PBEsol gives AlInO3 (R3c, no. 161) a mean electron mass of 0.28 electron masses. GFN1-xTB (tight binding) gives TiO2 (P3121) (+0.5% uniaxial strain along [11-20]) a mean electron mass of 2.00 electron masses. As measured, unstrained TiO2 (anatase, I41/amd) has an electron mass of 1 m_e (approximate).